DFT results

1. Ge₂HfO₈Si [C2/m]: MACE-MPA-0 (machine-learned potential) volume 9.9 Å³ per atom
2. AuBr₄Li₃ [I4/mmm]: GGA-PBE volume 22.6 Å³ per atom